Simulation summary

PBEsol gives As2Ca3MgN6 (space group P1, No. 1) a transverse elastic wave velocity in the polycrystal of 3.689 km s⁻¹ and a Debye characteristic temperature from elastic data of 507.5 K.
PBEsol gives Zr2N (space group P42/mnm) a c-axis resistivity–mean free path product of 8.463 10⁻¹⁶ Ω m².
r2SCAN+SOC gives AlW3Zr2 (space group R-3m, No. 166) a calculated bandgap of 0.00 eV.
r2SCAN+SOC gives Mg6NiPd4Pt (space group I4/mmm, No. 139) (+1.6% uniaxial deformation along [001], cell otherwise fixed) a D(E) averaged from about 0.4 eV below to about 0.4 eV above EF of 0.291 states/eV per atom.
PBEsol predicts that CaLaAsTe (space group R3m) (remark: doubtful) has an εs of 19.6.
r2SCAN+D3(BJ) predicts that At3BrHf4N4 (space group Fmm2, No. 42) has an average volume per atom of 24.2 Å³ per atom.
PBEsol gives BiO2 (space group C2/c, No. 15) (ε_[001] = +1%, uniaxial) a strain energy per atom of 0.430 meV/atom and a uniaxial normal stress (compression negative) of 0.946 GPa.
PBEsol predicts that Co2Mo (space group Immm, No. 71) (biaxially strained by +3% in the (001) plane) has a lowest zone-center optical phonon frequency (negative if imaginary) of 127.9 1/cm.
HSE06 predicts that AgSi3Sr (space group I4mm, No. 107) (biaxially strained by -1.2% in the (110) plane) has a calculated bandgap of 0.00 eV.
LDA predicts that SiY5 (space group C2/m, No. 12) has a calculated bandgap of 0.00 eV.
PET-OMAD-S (machine-learned potential) predicts that AuPd2Zn3 (space group P4/mmm, No. 123) has an average volume per atom of 14.2 Å³ per atom.
r2SCAN gives Ge2N2O (space group Cmc21, No. 36) (+1.6% (001) biaxial strain, out-of-plane dimension fixed) (remark: without LO-TO splitting) a highest-frequency Γ mode without LO–TO splitting of 901 1/cm.
r2SCAN+rVV10 gives AgAu5Si (space group P4/mmm, No. 123) (remark: doubtful: it includes the strain energy of another functional's geometry) a formation energy of -0.03 eV/atom.
LC-ωPBE gives ordered AlP0.5Sb0.5 (space group R3m, No. 160) a calculated bandgap of 5.42 eV.
MACE-MPA-0 (machine-learned potential) predicts that TiTaPtAl3 (space group Amm2) has a G_VRH of 58.04 GPa, a polycrystalline Young's modulus (Hill) of 155.5 GPa, a polycrystalline Poisson's ratio ν (Hill average) of 0.340, a speed of sound (longitudinal, polycrystalline) of 5.188 km s⁻¹, a transverse elastic wave velocity in the polycrystal of 2.555 km s⁻¹ and a Debye characteristic temperature from elastic data of 341.0 K.
PBEsol predicts that InB3P3As (space group P3m1) (remark: doubtful: the cell is unstable against strain in DFT) has a second-order elastic constant C11 of 227.3 GPa, a second-order elastic constant C12 of 60.09 GPa, a second-order elastic constant C13 of 18.05 GPa, a second-order elastic constant C33 of 55.55 GPa and a second-order elastic constant C44 of -30.15 GPa.
SevenNet-l3i5 (machine-learned potential) gives AuO2Rb (space group Cmcm, No. 63) a formation energy of -0.80 eV/atom.
PBEsol predicts that Al2BaO4 (space group C2, No. 5) (-3.6% uniaxial deformation along [001], cell otherwise fixed) has an εs of 10.3.
HSE06 predicts that Cd6Te7Zn (space group R3m, No. 160) has a calculated bandgap of 1.52 eV.
HSE06 predicts that AgNi4Zr (space group F-43m, No. 216) has a lowest zone-center optical phonon frequency (negative if imaginary) of 136.6 1/cm.
PBEsol predicts that Br4Cl2CsLiSn (space group C2, No. 5) (biaxially strained by -1% in the (001) plane) has an average volume per atom of 34.4 Å³ per atom.
PET-OMAD-S+D3(BJ) (machine-learned potential) gives KLiMgTe2 (space group P3m1, No. 156) a lowest zone-center optical phonon frequency (negative if imaginary) of 60.71 1/cm.
r2SCAN predicts that BaCaSr2Au8 (space group C2/m) has a formation energy of -0.77 eV/atom.
HSE06 gives C2SiTi (space group R3m, No. 160) (under 3 GPa) a calculated bandgap of 2.09 eV.
B1WC gives Al3As2P (space group P3m1, No. 156) an average volume per atom of 21.8 Å³ per atom.
r2SCAN predicts that CuIr2Mg (space group Cmm2, No. 35) has a D(E) averaged from about 0.4 eV below to about 0.4 eV above EF of 0.703 states/eV per atom and a max. Γ phonon freq. (computed cell) of 342.8 1/cm.
r2SCAN gives CaBi2HfO6 (space group R3) a formation energy of -2.41 eV/atom.
MS2 predicts that MoPdV2 (space group P4/mmm, No. 123) has a D(E) averaged from about 0.2 eV below to about 0.2 eV above EF of 1.171 states/eV per atom and a mean carrier speed at the Fermi energy of 2.756 10⁵ m/s.
LDA gives PtSe8Ti3 (space group P-3m1, No. 164) (keeping the Hf3PtSe8 lattice) a D(E) averaged from about 0.4 eV below to about 0.4 eV above EF of 0.497 states/eV per atom.
PET-MAD-S 1.6 (machine-learned potential) gives CuMg3Sr6Zn2 (space group Cmmm, No. 65) an average volume per atom of 32.4 Å³ per atom.
PET-MAD-S 1.6 (machine-learned potential) gives Au3Cl3Cs3KRb2 (space group Cm, No. 8) a G_VRH of 6.84 GPa, a polycrystalline Young's modulus (Hill) of 17.34 GPa, a max. Γ phonon freq. (computed cell) of 121.1 1/cm, an E_mix (ref. CsRbAuCl and CsKAuCl, both R3m) of 1.148 meV/atom, a polycrystalline Poisson's ratio ν (Hill average) of 0.268 and a speed of sound (longitudinal, polycrystalline) of 2.200 km s⁻¹.
AM05 gives AgCuSc2Se4 (space group I-42m, No. 121) (ε_[001] = +1.5%, uniaxial) a calculated bandgap of 1.30 eV.